{"compound": "Au6InAl3", "space_group": "P2_1/m", "method": "DFT (r2SCAN)", "Au 5d projected DOS at the Fermi level (states/eV per Au atom)": 0.070, "In 5s projected DOS at the Fermi level (states/eV per In atom)": 0.14, "In 5p projected DOS at the Fermi level (states/eV per In atom)": 0.30, "Al 3p projected DOS at the Fermi level (states/eV per Al atom)": 0.32}
{"compound": "HfNbO4", "space_group": "P2_1/c", "method": "DFT (r2SCAN)", "Hf 5d projected DOS at the Fermi level (states/eV per Hf atom)": 0.018, "Nb 4d projected DOS at the Fermi level (states/eV per Nb atom)": 0.53, "O 2p projected DOS at the Fermi level (states/eV per O atom)": 0.029}
{"compound": "NiIr2Te4", "space_group": "Fd-3m", "method": "DFT (r2SCAN)", "Ir 5d projected DOS at the Fermi level (states/eV per Ir atom)": 0.17, "Ni 3d projected DOS at the Fermi level (states/eV per Ni atom)": 0.35, "Te 5s projected DOS at the Fermi level (states/eV per Te atom)": 0.005, "Te 5p projected DOS at the Fermi level (states/eV per Te atom)": 0.23}
{"compound": "NiPt3", "space_group": "R-3m", "method": "DFT (r2SCAN)", "Ni 3d projected DOS at the Fermi level (states/eV per Ni atom)": 0.33, "Pt 5d projected DOS at the Fermi level (states/eV per Pt atom)": 0.82}
{"compound": "La2Rh2Zn", "space_group": "P4/mbm", "method": "DFT (r2SCAN)", "La 5d projected DOS at the Fermi level (states/eV per La atom)": 0.65, "La 4f projected DOS at the Fermi level (states/eV per La atom)": 0.085, "Rh 4d projected DOS at the Fermi level (states/eV per Rh atom)": 0.40, "Zn 3d projected DOS at the Fermi level (states/eV per Zn atom)": 0.014}
{"compound": "Sc4NiZn2Ga", "space_group": "R-3m", "method": "DFT (r2SCAN)", "Sc 3d projected DOS at the Fermi level (states/eV per Sc atom)": 0.76, "Ni 3d projected DOS at the Fermi level (states/eV per Ni atom)": 0.47, "Zn 3d projected DOS at the Fermi level (states/eV per Zn atom)": 0.015, "Ga 4s projected DOS at the Fermi level (states/eV per Ga atom)": 0.008, "Ga 4p projected DOS at the Fermi level (states/eV per Ga atom)": 0.26}
{"compound": "Sc4SiSeS2", "space_group": "P2/m", "method": "DFT (r2SCAN)", "Sc 3d projected DOS at the Fermi level (states/eV per Sc atom)": 0.60, "Si 3p projected DOS at the Fermi level (states/eV per Si atom)": 0.10, "Se 4p projected DOS at the Fermi level (states/eV per Se atom)": 0.064, "S 3p projected DOS at the Fermi level (states/eV per S atom)": 0.052}
{"compound": "Ni5CoTe12", "space_group": "C2/m", "method": "r2SCAN+rVV10", "Ni 3d projected DOS at the Fermi level (states/eV per Ni atom)": 0.46, "Co 3d projected DOS at the Fermi level (states/eV per Co atom)": 0.40, "Te 5s projected DOS at the Fermi level (states/eV per Te atom)": 0.016, "Te 5p projected DOS at the Fermi level (states/eV per Te atom)": 0.47}
{"compound": "CrMn2Co", "space_group": "P4/mmm", "method": "DFT (r2SCAN)", "Cr 3d projected DOS at the Fermi level (states/eV per Cr atom)": 0.28, "Mn 3d projected DOS at the Fermi level (states/eV per Mn atom)": 0.14, "Co 3d projected DOS at the Fermi level (states/eV per Co atom)": 0.094}
{"compound": "niobium diselenide (NbSe2)", "space_group": "R-3m", "method": "r2SCAN+rVV10", "Nb 4d projected DOS at the Fermi level (states/eV per Nb atom)": 1.36, "Se 4p projected DOS at the Fermi level (states/eV per Se atom)": 0.25}
{"compound": "TaNb2W5", "space_group": "I4/mmm", "method": "DFT (r2SCAN)", "Ta 5d projected DOS at the Fermi level (states/eV per Ta atom)": 0.31, "Nb 4d projected DOS at the Fermi level (states/eV per Nb atom)": 0.30, "W 5d projected DOS at the Fermi level (states/eV per W atom)": 0.34}
{"compound": "YbMn4Cm3O12", "space_group": "Pm", "method": "r2SCAN+U", "Yb 5d projected DOS at the Fermi level (states/eV per Yb atom)": 0.016, "Yb 4f projected DOS at the Fermi level (states/eV per Yb atom)": 3.19, "Mn 3d projected DOS at the Fermi level (states/eV per Mn atom)": 0.11, "Cm 6d PDOS at EF (states/eV/Cm atom)": 0.004, "Cm 5f PDOS at EF (states/eV/Cm atom)": 0.006, "O 2p projected DOS at the Fermi level (states/eV per O atom)": 0.052}
{"compound": "CuAg14Zn", "space_group": "Amm2", "method": "DFT (r2SCAN)", "Cu 3d projected DOS at the Fermi level (states/eV per Cu atom)": 0.092, "Ag 4d projected DOS at the Fermi level (states/eV per Ag atom)": 0.042, "Zn 3d projected DOS at the Fermi level (states/eV per Zn atom)": 0.005}
{"compound": "Y3IrGa3", "space_group": "C2/m", "method": "DFT (r2SCAN)", "Y 4d projected DOS at the Fermi level (states/eV per Y atom)": 0.49, "Ir 5d projected DOS at the Fermi level (states/eV per Ir atom)": 0.30, "Ga 4s projected DOS at the Fermi level (states/eV per Ga atom)": 0.015, "Ga 4p projected DOS at the Fermi level (states/eV per Ga atom)": 0.26}
{"compound": "Hf2Mo2C3", "space_group": "C2/m", "method": "DFT (r2SCAN)", "Hf 5d projected DOS at the Fermi level (states/eV per Hf atom)": 0.28, "Mo 4d projected DOS at the Fermi level (states/eV per Mo atom)": 0.84, "C 2p projected DOS at the Fermi level (states/eV per C atom)": 0.13}
{"compound": "Y2Ni3Zn", "space_group": "P6_3/mmc", "method": "DFT (r2SCAN)", "Y 4d projected DOS at the Fermi level (states/eV per Y atom)": 0.59, "Ni 3d projected DOS at the Fermi level (states/eV per Ni atom)": 0.42, "Zn 3d projected DOS at the Fermi level (states/eV per Zn atom)": 0.012}
{"compound": "BaMg6Ag2", "space_group": "P4/mmm", "method": "DFT (r2SCAN)", "Ba 5d projected DOS at the Fermi level (states/eV per Ba atom)": 0.86, "Ag 4d projected DOS at the Fermi level (states/eV per Ag atom)": 0.032}
{"compound": "FeRhIrAl", "space_group": "F-43m", "method": "DFT (r2SCAN)", "Fe 3d projected DOS at the Fermi level (states/eV per Fe atom)": 1.01, "Rh 4d projected DOS at the Fermi level (states/eV per Rh atom)": 0.58, "Ir 5d projected DOS at the Fermi level (states/eV per Ir atom)": 0.22, "Al 3p projected DOS at the Fermi level (states/eV per Al atom)": 0.14}
{"compound": "Y3Au2Ga9", "space_group": "Immm", "method": "DFT (r2SCAN)", "Y 4d projected DOS at the Fermi level (states/eV per Y atom)": 0.54, "Au 5d projected DOS at the Fermi level (states/eV per Au atom)": 0.080, "Ga 4s projected DOS at the Fermi level (states/eV per Ga atom)": 0.053, "Ga 4p projected DOS at the Fermi level (states/eV per Ga atom)": 0.16}
{"compound": "K3Zn2O4", "space_group": "C2/c", "method": "DFT (r2SCAN)", "Zn 3d projected DOS at the Fermi level (states/eV per Zn atom)": 0.31, "O 2p projected DOS at the Fermi level (states/eV per O atom)": 1.03}
{"compound": "Y3Pd3Al2", "space_group": "P6_3/mcm", "method": "DFT (r2SCAN)", "Y 4d projected DOS at the Fermi level (states/eV per Y atom)": 0.88, "Pd 4d projected DOS at the Fermi level (states/eV per Pd atom)": 0.14, "Al 3p projected DOS at the Fermi level (states/eV per Al atom)": 0.41}
{"compound": "Cu2InF8", "space_group": "I422", "method": "DFT (r2SCAN)", "Cu 3d projected DOS at the Fermi level (states/eV per Cu atom)": 1.06, "In 5s projected DOS at the Fermi level (states/eV per In atom)": 0.016, "In 5p projected DOS at the Fermi level (states/eV per In atom)": 0.016, "F 2p projected DOS at the Fermi level (states/eV per F atom)": 0.29}
{"compound": "CaY2Mg3", "space_group": "P4/mmm", "method": "DFT (r2SCAN)", "Ca 3d projected DOS at the Fermi level (states/eV per Ca atom)": 0.73, "Y 4d projected DOS at the Fermi level (states/eV per Y atom)": 1.49}
{"compound": "Mg2Ir2Zn3", "space_group": "C2/m", "method": "DFT (r2SCAN)", "Ir 5d projected DOS at the Fermi level (states/eV per Ir atom)": 0.33, "Zn 3d projected DOS at the Fermi level (states/eV per Zn atom)": 0.010}
{"compound": "CaHfZr2N4", "space_group": "Imma", "method": "DFT (r2SCAN)", "Ca 3d projected DOS at the Fermi level (states/eV per Ca atom)": 0.12, "Hf 5d projected DOS at the Fermi level (states/eV per Hf atom)": 0.31, "Zr 4d projected DOS at the Fermi level (states/eV per Zr atom)": 0.47, "N 2p projected DOS at the Fermi level (states/eV per N atom)": 0.084}
{"compound": "Ba2RhAu3In4", "space_group": "P-4m2", "method": "DFT (r2SCAN)", "Ba 5d projected DOS at the Fermi level (states/eV per Ba atom)": 0.53, "Rh 4d projected DOS at the Fermi level (states/eV per Rh atom)": 0.74, "Au 5d projected DOS at the Fermi level (states/eV per Au atom)": 0.090, "In 5s projected DOS at the Fermi level (states/eV per In atom)": 0.062, "In 5p projected DOS at the Fermi level (states/eV per In atom)": 0.62}
{"compound": "C14 Laves phase ZrRu2", "method": "DFT (r2SCAN)", "Zr 4d projected DOS at the Fermi level (states/eV per Zr atom)": 0.63, "Ru 4d projected DOS at the Fermi level (states/eV per Ru atom)": 1.02}
{"compound": "CaAg2Sn3", "space_group": "Immm", "method": "DFT (r2SCAN)", "Ca 3d projected DOS at the Fermi level (states/eV per Ca atom)": 0.36, "Ag 4d projected DOS at the Fermi level (states/eV per Ag atom)": 0.062, "Sn 5s projected DOS at the Fermi level (states/eV per Sn atom)": 0.082, "Sn 5p projected DOS at the Fermi level (states/eV per Sn atom)": 0.43}
{"compound": "Ca2ScMn6Si6", "space_group": "I4/mmm", "method": "DFT (r2SCAN)", "Ca 3d projected DOS at the Fermi level (states/eV per Ca atom)": 0.16, "Sc 3d projected DOS at the Fermi level (states/eV per Sc atom)": 0.54, "Mn 3d projected DOS at the Fermi level (states/eV per Mn atom)": 0.84, "Si 3p projected DOS at the Fermi level (states/eV per Si atom)": 0.21}
{"compound": "Y2Pd4InAl", "space_group": "P-3m1", "method": "DFT (r2SCAN)", "Y 4d projected DOS at the Fermi level (states/eV per Y atom)": 0.69, "Pd 4d projected DOS at the Fermi level (states/eV per Pd atom)": 0.16, "In 5s projected DOS at the Fermi level (states/eV per In atom)": 0.051, "In 5p projected DOS at the Fermi level (states/eV per In atom)": 0.78, "Al 3p projected DOS at the Fermi level (states/eV per Al atom)": 0.77}
{"compound": "Ta2NbV", "space_group": "P4/mmm", "method": "DFT (r2SCAN)", "Ta 5d projected DOS at the Fermi level (states/eV per Ta atom)": 1.00, "Nb 4d projected DOS at the Fermi level (states/eV per Nb atom)": 0.98, "V 3d projected DOS at the Fermi level (states/eV per V atom)": 1.25}
{"compound": "LaZn", "space_group": "Pmma", "method": "DFT (r2SCAN)", "La 5d projected DOS at the Fermi level (states/eV per La atom)": 1.47, "La 4f projected DOS at the Fermi level (states/eV per La atom)": 0.15, "Zn 3d projected DOS at the Fermi level (states/eV per Zn atom)": 0.019}